First-principles data

At the DFT (r2SCAN) level, CuHfMoS4 in Imma shows a volume of 19 Å³ per atom.
At the DFT (r2SCAN) level, the (10-11) surface of VO in P63/mmc shows a surface energy of 1.9 J/m².
At the hybrid DFT (HSE06) level, SnSiSe3 in Ibam, no. 72 shows a calculated band gap of 0.4 eV.
According to DFT (r2SCAN), BiOsO4 in Cmcm has a volume of 13 Å³ per atom.